Crystal, Symmetry, Case, Functional, Remark, Result
prereaction complex for MoOCl₄(g) + Si(OH)(OSiH₃)₃(g) → MoO(OH)Cl₃(g) + SiCl(OSiH₃)₃(g), -, singlet; second reactant: a molecular model of a lone silanol; surface modeled: silica, ωB97M-V//ωB97X-D3(BJ), not checked against measurements, enthalpy at 298 K relative to the separated reactants -71.1 kJ/mol
elemental silicon, -, "Pt(Si)-Hᵢ pair, charge 0, spin 1/2, about Cs symmetry, nucleus: Si with 4 Si at 2.33 to 2.36 Å, 3.91 Å from the atom with the most spin, mean of 2 alike", DD-PBE0 on HSE06 geometries, the isotropic part lacks core polarization, isotropic ²⁹Si hyperfine coupling a -12.5 MHz; axial ²⁹Si hyperfine coupling b (A∥ = a + 2b) -3.88 MHz
reaction ReOF₄(g) + e⁻ → ReF₄(g) + O⁻(g), -, -, r2SCAN-D4//ωB97X-D3(BJ), not checked against measurements, thermochemical threshold energy at 0 K 5.12 eV
AlMe3 adsorbed on β-Si3N4(0001) with 6.0 Si-H and 6.0 NH per nm², -, "adsorbed as the whole molecule, 0.67 per square nanometre", HSE06-D3//r2SCAN+rVV10, "not checked against measurements; counts from the monomer, though the vapour can be largely dimers", adsorption energy (negative if bound) -1.10 eV
B migration toward the Ni/Si-terminated (111) face of NiSi from just beneath it, -, "axes b < a < c, 1.3 B atoms/nm², from its most stable site 2.15 to 4.3 Å deep to that up to 2.15 Å deep", r2SCAN+rVV10 + harmonic transition-state theory on rescaled rev-vdW-DF2 geometries and vibrations, "not checked against measurements; rough, as the saddle is mainly a motion of other atoms; the saddle leads to a state with a displaced host atom", log10 of the rate constant in s⁻¹ (200 °C) 8.4; log10 of the rate constant in s⁻¹ (300 °C) 9.2; log10 of the rate constant in s⁻¹ (400 °C) 9.8
amorphous Al₂O₃ with 7.2×10¹⁴ OH/cm², -, "reaction Ru(tmm)(CO)3 → Ru(tmm)(CO)2* + CO (Ru(tmm)(CO)3 = tricarbonyl(trimethylenemethane)ruthenium) at a full inhibitor layer of (dimethylamino)trimethylsilane (bound by SiMe3(NMe2) + H* → SiC3H9* + C2H7N; 2.7 per nm²), slab cell with a surface area of 1.11 nm²", r2SCAN+rVV10, not checked against measurements; one patch of a glass that a learned potential made; the slab has a lower form, reaction energy (from the separated reactants to the separated products) 2.10 eV
aqueous-phase Si–O bond scission in the SiO₂ cluster model Si(OSiH₃)₃-OH by HF in the presence of HCl, -, "3 additional explicit water molecules, 1 M preassociated etchant, associative pathway", PBE0-D3(BJ)/SMD//B3LYP-D4, this method missed its lab check; the change with temperature is unreliable, "log10 of the Eyring rate per bond in s⁻¹ (80 °C, 1 mol/L of preassociated etchant) 0.7"
Ru(0001) with adsorbed CH₃C(CH₃)O, -, -, RPBE//rev-vdW-DF2, the same calculation in rev-vdW-DF2 missed its lab check, "adsorption energy (negative if bound) 0.22 eV; formation energy (against CH4(g), H2O(g) and H2(g)) 3.40 eV"
SrNiGe2, Cmcm, "r2SCAN structure, axes c < a < b", LAK, -, mean Fermi velocity 5.91 ×10⁵ m/s
gas-phase dissociative electron attachment e⁻ + Si(vinyl)Cl → SiCl⁻ + C2H3, -, -, B2GP-PLYP-D3(BJ)//ωB97X-D3(BJ), not checked against measurements, thermochemical threshold energy at 0 K 2.43 eV
o-ZrO₂ (Pca21) with Ge on 12.5% of cation sites in a clustered arrangement, -, fully relaxed Zr₂₈Ge₄O₆₄ supercell, HSE, not checked against measurements, mean optical permittivity 4.59
aqueous-phase [Mn(HO₂)(OH)(H₂O)₄], -, "octahedral, sextet, ligand bound by 1 O, protonated at O; ligand, in any protonation state: peroxide", ωB97M-V/SMD//B3LYP-D4 with 12 explicit outer waters, -, total intrinsic atomic orbital charge on the outer waters -0.08 e